First-principles data

We ran r2SCAN meta-GGA on a substitutional Cu impurity at the Ta site (Cu_{Ta}) in B-Ta2O5 and found that its nearest-neighbor Cu-O distance (charge state -4) is 1.99 Å and its Δr(Cu) from the lattice site, q = -4 is 0.05 Å.
We ran r2SCAN meta-GGA on an O atom (bonded to 3 Ga at 1.85 to 1.95 Å) in amorphous GaZnO_x (Ga/Zn = 2/1) (melt-quench model no. 1, without defects) (remark: such values missed their lab check; a learned potential made the glass) and found that its C_Q(¹⁷O) is 6.45 MHz and its electric field gradient asymmetry parameter is 0.24.
When an undercoordinated Si atom with three O neighbours near the interface in model 2 of SiO2 on Si(110) (3.5 Å into the amorphous SiO2 from interface 1, total charge 0, reaction: Si• + H2 → Si-H + H) is calculated with r2SCAN + harmonic transition-state theory (remark: one path at one site in one model; only H's modes are counted; no tunnelling; the same calculation in HSE06 missed its lab check), the hydrogen/deuterium rate ratio of the forward reaction at 125 °C is 4.4, the hydrogen/deuterium rate ratio of the forward reaction at 400 °C is 2.8, the hydrogen-to-deuterium isotope effect on the backward reaction rate at 125 °C is 2.0 and the hydrogen-to-deuterium isotope effect on the backward reaction rate at 400 °C is 1.7.
When the gas-phase ion-pair formation e⁻ + CHCl=CHCl → CHCl⁺ + CHCl⁻ + e⁻ (parent molecule: (Z)-1,2-dichloroethylene) is calculated with B2GP-PLYP-D3(BJ)//ωB97X-D3(BJ) (remark: not checked against measurements), the thermochemical reaction threshold ΔE(0 K) is 14.46 eV.
We ran HSE06 hybrid DFT on a Cu interstitial defect (Cu_{i}) in zinc-blende InAs [F-43m] (charge state +1) (remark: rough, as an atom is too loosely held to be harmonic) and found that its on-site force constant of Cu along the softest direction is 0.4 eV/Å², its intermediate principal on-site spring constant k_mid of copper is 3.3 eV/Å² and its on-site force constant of Cu along the stiffest direction is 3.3 eV/Å².
We ran r2SCAN+rVV10 on a polar o-phase (Pca21) Hf0.5Zr0.5O2 (111) layer between two grounded Rh (111) contacts (6 cation planes thick, ordered alloy, fcc Rh strained to fit the film, abrupt single-domain model, polarization counted from cubic fluorite, polarized from bottom to top, with one O vacancy in the outermost layer at the bottom interface, one per 45 Å², neutral cell, planes counted from the interface that the polarization points away from) (remark: not checked against measurements) and found that its N(EF) in cation plane 1 is 0.068 per eV per cation, its N(EF) in cation plane 2 is 0.0038 per eV per cation, its N(EF) in cation plane 3 is 0.00019 per eV per cation, its N(EF) in cation plane 4 is 0.00024 per eV per cation, its N(EF) in cation plane 5 is 0.0044 per eV per cation and its N(EF) in cation plane 6 is 0.080 per eV per cation.
When substitutional N at the O site in amorphous InGaZnO4 quenched at 270 K/ps (O site with bonds of 1.90 Å to Ga, 1.98 and 2.05 Å to Zn and 2.19 Å to In before substitution) is calculated with r2SCAN meta-GGA (remark: a learned potential made the glass; not checked against measurements, and a related check on crystals missed; a single hole may be bound too weakly; one site in one model), the defect correlation energy U_eff is 0.29 eV.
When a Zn atom (bonded to 5 O at 1.99 to 2.24 Å) in In-Ga-Zn oxide (amorphous, 1:1:2 metal atomic ratio) (melt-quench model no. 6, without defects) is calculated with r2SCAN meta-GGA (remark: such values missed their lab check; a learned potential made the glass), the QCC C_Q for Zn-67 is -18.8 MHz and the electric field gradient asymmetry parameter is 0.38.
When MeSH adsorbed on Ir(111), with a quarter layer of O in fcc hollows (2×2) (coverage 0.98 per nm², intact) is calculated with vdW-DF2 (remark: not checked against measurements), the adsorption energy (negative if bound) is -1.11 eV.
When an O atom (bonded to 1 In, 1 Ga and 2 Zn; 2.42 Å from the defect) at an O vacancy (charge +2; the missing O was bonded to 2 In and 2 Zn; nearest metals Zn at 2.3 Å, In at 2.4 Å, Zn at 2.5 Å, In at 2.6 Å and Zn at 3.0 Å) in In-Ga-Zn oxide (amorphous, 5:1:6 metal atomic ratio) is calculated with r2SCAN meta-GGA (remark: such values missed their lab check; a learned potential made the glass; the sign means little, as η is near 1), the C_Q(¹⁷O) is 2.55 MHz and the electric field gradient asymmetry parameter is 0.96.
When the reaction cyclo[CH2CH2CHCHCH]* → CpH* + H* on Ru/Si-terminated CsCl-type RuSi(110) is calculated with harmonic transition-state theory on r2SCAN+rVV10//rev-vdW-DF2 (remark: the same calculation in rev-vdW-DF2 missed its lab check on barriers), the decadic logarithm of the forward rate coefficient in s⁻¹ at 200 °C is 7.3, the decadic logarithm of the forward rate coefficient in s⁻¹ at 300 °C is 8.4, the decadic logarithm of the forward rate coefficient in s⁻¹ at 400 °C is 9.2 and the log10 of the reverse rate constant in s⁻¹ at 300 °C, per site at unit coverages is 7.0.
We ran transition-state theory on HSE06-D3(BJ)//r2SCAN+rVV10 (no better than guessing on published processes) on the initial uptake of tricarbonyl(trimethylenemethane)ruthenium after the inhibitor ethanol (100 Pa; a layer with a one-molecule gap in each cell wherever it stays) on Cu2O(100) (native Cu oxide model, 5.6 bridging OH/nm²) vs. a-SiO2 (4.1 OH/nm²) (partial pressure of the precursor: 10 Pa) (remark: r2SCAN+rVV10 missed its lab check on sticking probabilities; first steps on ideal surfaces, not a film's selectivity; one patch of a glass that a learned potential made; the limits are for a further step that takes 1 s or no time; the reference surface relaxed to a lower form; the slab has a lower form; this approach missed its lab check on selectivity; uptake on oxidised Cu may be too low) and found that its lower-bound estimate of the decadic logarithm of the uptake-rate ratio of oxidised Cu to SiO2 at 150 °C is -24.2, its lower-bound estimate of the decadic logarithm of the uptake-rate ratio of oxidised Cu to SiO2 at 250 °C is -22.1, its lower-bound estimate of the decadic logarithm of the uptake-rate ratio of oxidised Cu to SiO2 at 350 °C is -20.5, its upper limit of lg(R_Cu,ox/R_SiO2) at T = 150 °C is -18.2, its upper limit of lg(R_Cu,ox/R_SiO2) at T = 250 °C is -12.4 and its upper limit of lg(R_Cu,ox/R_SiO2) at T = 350 °C is -8.2.